First-principles data

Calculations on C2H2 adsorbed on the clean Mo(110) surface (coverage 0.89 × 10¹⁴ cm⁻², molecular state) with RPBE yield a shortest bond from adsorbate C to surface Mo of 2.17 Å.